1. TlAcSe<sub>2</sub> in R-3m, #166, (11-20) face, thickness t = 4.5 Å: r2SCAN+SOC (remark: doubtful: it includes the strain energy of another functional's geometry) surface energy γ 0.46 J m-2
2. GaIr<sub>2</sub>YSi in P4/nmm, #129, (100) face, thickness t = 8.1 Å: DFT-PBEsol vacuum work function 4.26 eV
3. AlAuS<sub>2</sub> in Ibam, #72, Si<sub>Al</sub>, 1/8 substitution: r2SCAN+D3(BJ) lattice constant a 6.395 Å, b 8.911 Å, lattice parameter c 5.946 Å, mean dopant–neighbour distance over the 4 closest atoms 2.194 Å, ΔV<sub>atom</sub>/V<sub>atom</sub> -0.238 %
4. SrIr2Si2 in I4/mmm: PET-OMat-S (machine-learned potential) minimum optical phonon frequency ω<sub>min</sub> at the Γ point (imaginary modes negative) 128.0 cm^-1
5. Mo8P5 in Pm, neutral Mo vacancy (site 5 of 8), 26-atom cell: HSEsol electronic DOS in a window of about ±0.4 eV centered on the Fermi energy 0.438 states/eV per atom
6. Mn<sub>4</sub>NbZr in F-43m, #216, neutral V<sub>Nb</sub>, pure-element reservoirs, 24-atom supercell: DFT-PBEsol E<sub>f</sub> 3.58 eV
7. Ca3Mg2Ga in Cmmm: r2SCAN+SOC (remark: doubtful: it includes the strain energy of another functional's geometry) formation energy -0.22 eV atom⁻¹
8. PtHf<sub>10</sub>Sb<sub>5</sub> in C2, #5, neutral V<sub>Hf</sub> (6-fold site), pure-element reservoirs, 32-atom supercell: r2SCAN+SOC (remark: doubtful: it includes the strain energy of another functional's geometry) E<sub>f</sub> 1.58 eV
9. Zn<sub>4</sub>BeS<sub>5</sub> in R3m, #160, (11-20) face, thickness t = 3.7 Å: HISS IP 7.38 eV
10. C1b RhMnSb, (110) face, thickness t = 10.6 Å: DFT-r2SCAN surface energy γ 1.22 J m-2
11. CuMgNaF<sub>6</sub> in P312, #149, neutral H<sub>i</sub>, supercell of 27 atoms: PBEsol+U+D3(BJ) net magnetic moment of the simulation cell (spin only) 5 μ_B, largest local magnetic moment (spin contribution) 1.108 μ_B
12. Pt<sub>3</sub>Hf<sub>2</sub>S<sub>7</sub>Se<sub>3</sub> in Cm, #8: HSE06+D3(BJ) (remark: doubtful: it includes the strain energy of another functional's geometry) formation energy -0.93 eV atom⁻¹
13. HfGeO<sub>4</sub> in I4<sub>1</sub>/amd, #141, In<sub>Ge</sub>, 1/8 substitution: r2SCAN+D3(BJ)-ATM net magnetic moment of the simulation cell (spin only) 1 μ_B, largest local magnetic moment (spin contribution) 0.129 μ_B
14. Y<sub>2</sub>NO in R-3m, #166, (10-10) face, thickness t = 9.8 Å: HISS electronic DOS in a window of about ±0.2 eV centered on the Fermi energy 0.211 states/eV per atom
15. Cu<sub>4</sub>Sc<sub>2</sub>Y<sub>2</sub>O<sub>4</sub>TeSe<sub>3</sub> in I4mm, #107: DFT-PBEsol conduction-band effective mass 1.79 m₀
16. Bi<sub>3</sub>Ca<sub>5</sub> in P6<sub>3</sub>/mcm, #193, neutral V<sub>Ca</sub> (3-fold site), 32-atom supercell, Ca-rich conditions: SevenNet-l3i5 (machine-learned potential) E<sub>f</sub> 1.28 eV
17. Fe5AlSi4 in P4/mmm: PBEsol+DMFT maximum long-time d-shell magnetic moment in the paramagnetic phase 0.142 μ_B, largest instantaneous d-electron local moment 1.558 μ_B, QP mass enhancement 1.261
18. ordered GaTe<sub>0.5</sub>S<sub>0.5</sub> in P-3m1, #164, ultrathin sheet, number of layers: 1: HSE06+D3 mean nearest-neighbor separation 2.469 Å, thickness between the outermost atoms 4.767 Å, lattice constant a 3.838 Å
19. B<sub>6</sub>PAs<sub>3</sub>Sb<sub>2</sub> in P3m1, #156, Bi<sub>As</sub> (site 1 of 3), 1/12 substitution: DFT-HSE06 energy of substitution 2.28 eV
20. HfZrSi4C6 in Cm: DFT-PBEsol directionally averaged hole effective mass (harmonic mean) 0.866 m₀, G<sub>VRH</sub> 62.17 GPa, Hill Young's modulus E<sub>H</sub> 168.1 GPa, maximum phonon frequency at Γ (simulation cell) 790.0 cm^-1, enthalpy of mixing ΔH<sub>mix</sub> from the Imm2 end members ZrSi<sub>2</sub>C<sub>3</sub> and HfSi<sub>2</sub>C<sub>3</sub> 0.195 meV/atom, Poisson's ratio (Hill) 0.352
21. MgGa2SiN4 in I-42m, (100) surface, 6.8 Å film: DFT-r2SCAN surface energy γ 3.52 J m-2
22. Mo<sub>2</sub>WTaSe<sub>8</sub> in Imm2, #44, Ga<sub>Mo</sub>, 1/4 substitution: HSE06+D3(BJ) (remark: doubtful: it includes the strain energy of another functional's geometry) energy of substitution 4.23 eV
23. Ga<sub>3</sub>Zn<sub>2</sub>Ca in P6/mmm, #191, Al<sub>Zn</sub>, 1/12 substitution: DFT-HSE06 electronic DOS in a window of about ±0.4 eV centered on the Fermi energy 0.299 states/eV per atom
24. Cu2CdSiS4 in Pmn21: evGW0@r2SCAN calculated largest E<sub>g</sub> near the Fermi energy 1.828 eV, calculated electronic gap between occupied and empty levels 1.828 eV; vs expt.: band gap = 2.45 eV (wurtz-stannite, 300 K, indirect)
25. KHBr<sub>2</sub> in I4/mcm, #140: PET-MAD-S 1.6 (machine-learned potential) formation energy -1.24 eV atom⁻¹
26. PdSrSb in P-6m2, #187, (11-20) face, thickness t = 6.8 Å: DFT-r2SCAN mean nearest-neighbor separation 2.833 Å, height difference between the highest and lowest nuclei in the film 4.830 Å, minimum interatomic distance 2.565 Å
27. NbO<sub>2</sub> in P2<sub>1</sub>/c, #14, (001) face, thickness t = 7.6 Å: DFT (LDA) electronic DOS in a window of about ±0.2 eV centered on the Fermi energy 0.407 states/eV per atom
28. α′-Ag3In in Pm-3m, Cu substituting for In, 1 in 8: DFT-r2SCAN (remark: doubtful) energy of substitution 0.42 eV
29. HgBa<sub>2</sub>Sb<sub>2</sub> in Cmc2<sub>1</sub>, #36, (100) face, thickness t = 9.7 Å: HSEsol calculated energy band gap 1.31 eV
30. Pd<sub>4</sub>SiP in I4<sub>1</sub>/amd, #141, (110) face, thickness t = 8.0 Å: optB88-vdW (remark: doubtful: it includes the strain energy of another functional's geometry) surface energy γ 1.18 J m-2
31. Mg<sub>3</sub>Si<sub>2</sub> in P4<sub>3</sub>2<sub>1</sub>2, #96, (100) face, thickness t = 5.2 Å: DFT (LDA) electronic DOS in a window of about ±0.2 eV centered on the Fermi energy 0.264 states/eV per atom
32. SnPdLu in P31m, #157, neutral Lu<sub>i</sub>, supercell of 27 atoms: r2SCAN+SOC electronic DOS in a window of about ±0.4 eV centered on the Fermi energy 0.370 states/eV per atom